1. Au1 C2 Nb4 Si1 in #187, P-for-C substitution (P_{C}), 1 in 8: PET-OMAD-S (machine-learned potential) substitutional energy 0.94 eV
2. S4 Si1 Tl4 in #9, Cd-for-Tl substitution (Cd_{Tl}) (site 1 of 4), 1 in 16: DFT (PBEsol) (remark: doubtful) substitutional energy 0.89 eV
3. Pt2Si in I4/mmm, Ag substituting for Pt, 1 in 16: PET-OMat-S (machine-learned potential) substitutional energy 1.61 eV
4. Nb3Au in Pm-3n, Ca substituting for Nb, 1 in 24: DFT (PBEsol) substitutional energy 1.28 eV
5. cubic Laves phase ScAl2, Y-for-Sc substitution (Y_{Sc}), 1 in 8: SevenNet-0 (machine-learned potential) substitutional energy -0.07 eV
6. CZTS (Cu2ZnSnS4) in #82, Co-for-Zn substitution (Co_{Zn}), 1 in 4: r2SCAN meta-GGA substitutional energy 0.79 eV
7. Co1 Ir1 W2 in #123, Cu-for-Co substitution (Cu_{Co}), 1 in 8: SevenNet-0 (machine-learned potential) substitutional energy 0.27 eV
8. Mg3 Ni7 Rh1 Y1 in #8, Ca-for-Mg substitution (Ca_{Mg}) (next to 1 Mg, 9 Ni, 3 Rh and 3 Y), 1 in 9: r2SCAN meta-GGA substitutional energy 0.10 eV
9. Si1 Ta1 Ti1 in #157, As-for-Si substitution (As_{Si}) (6-fold site), 1 in 9: HSE06 hybrid DFT substitutional energy 0.05 eV
10. In1 Li1 O6 Pb2 in #146, Hg-for-In substitution (Hg_{In}), 1 in 4: SCAN+rVV10 (remark: doubtful: it includes the strain energy of another functional's geometry) substitutional energy 5.20 eV
11. Mo1 S2 Te2 W1, As-for-S substitution (As_{S}) (next to 1 Mo and 2 W) in a sheet, 1 in 12: r2SCAN meta-GGA substitutional energy 1.81 eV
12. B4 Ta3 in #71, Cu-for-Ta substitution (Cu_{Ta}) (7-fold site), 1 in 15: MACE-MPA-0 (machine-learned potential) substitutional energy 2.65 eV
13. Ag1 Au2 In2 Sn1 in #115, Zn-for-Au substitution (Zn_{Au}), 1 in 8: r²SCAN+rVV10 substitutional energy 0.56 eV
14. stannite copper cadmium tin sulfide in #121, Bi-for-Cu substitution (Bi_{Cu}), 1 in 8: r2SCAN meta-GGA substitutional energy 2.42 eV
15. F5 O1 Ti1 Tl3 in #1, Sb-for-Ti substitution (Sb_{Ti}), 1 in 4: SOGGA (remark: doubtful: it includes the strain energy of another functional's geometry) substitutional energy 6.28 eV
16. S2 Se4 Sn2 Ti1 in #8, P-for-Se substitution (P_{Se}) (site 1 of 4), 1 in 12: r²SCAN-L (remark: doubtful: it includes the strain energy of another functional's geometry) substitutional energy 1.80 eV
17. tungsten monoboride (WB) in #15, Cl-for-B substitution (Cl_{B}), 1 in 14: DFT (PBEsol) substitutional energy 6.51 eV
18. Ni3Sn-type Ni3In, Ca-for-In substitution (Ca_{In}), 1 in 6: HSE06 hybrid DFT (remark: doubtful: it includes the strain energy of another functional's geometry) substitutional energy 0.88 eV
19. Ni1 Pt7 Si8 in #6, Au-for-Pt substitution (Au_{Pt}) (site 7 of 7), 1 in 14: vdW-DF-C09 (remark: doubtful: it includes the strain energy of another functional's geometry) substitutional energy 1.81 eV
20. N1 Ti2 Zn1 in #194, Ni-for-Zn substitution (Ni_{Zn}), 1 in 8: r2SCAN meta-GGA substitutional energy 0.63 eV
21. magnesium metagermanate ilmenite, Lu-for-Mg substitution (Lu_{Mg}), 1 in 8: DFT (PBEsol) substitutional energy 0.60 eV
22. Ge2 N8 Si3 Zr1 in #44, O-for-N substitution (O_{N}) (next to 1 Ge and 3 Si), 1 in 16: r²SCAN+rVV10 (remark: doubtful: it includes the strain energy of another functional's geometry) substitutional energy -0.86 eV
23. chalcopyrite copper indium diselenide, Hf-for-In substitution (Hf_{In}), 1 in 8: PET-MAD-S 1.6 (machine-learned potential) substitutional energy -0.75 eV
24. Bi1 Nb2 Pd9 in #123, Sc-for-Nb substitution (Sc_{Nb}), 1 in 4: DFT (PBEsol) substitutional energy -2.30 eV
25. Bi1 Cu3 Sn2 in #194, In-for-Sn substitution (In_{Sn}), 1 in 12: DFT (PBEsol) substitutional energy 0.13 eV
26. As2 Cs1 K2 Rb3 in #156, Ba-for-Cs substitution (Ba_{Cs}), 1 in 4: r2SCAN meta-GGA substitutional energy -0.44 eV
27. As1 Au1 La1 in #194, Sn-for-As substitution (Sn_{As}), 1 in 8: r²SCAN+SOC substitutional energy 0.66 eV
28. mercury selenide (HgSe) in #136, Ag-for-Hg substitution (Ag_{Hg}), 1 in 16: r²SCAN+D3(BJ)-ATM substitutional energy 0.86 eV
29. Pb3 Sn1 Te4 in #166, Se-for-Te substitution (Se_{Te}) (next to 3 Pb and 3 Sn), 1 in 16: HSE06 hybrid DFT (remark: doubtful: it includes the strain energy of another functional's geometry) substitutional energy -0.16 eV
30. C3 Mo4 Si1 in #25, Ga-for-Si substitution (Ga_{Si}), 1 in 4: DFT-LDA (remark: doubtful: it includes the strain energy of another functional's geometry) substitutional energy 1.41 eV
31. BaIrIn4 in Pmma, Hg substituting for In (next to 2 Ir), 1 in 16: r2SCAN meta-GGA substitutional energy 0.68 eV
32. As1 Ba2 Pt8 in #8, La-for-Ba substitution (La_{Ba}), 1 in 6: HSE06 hybrid DFT substitutional energy -1.72 eV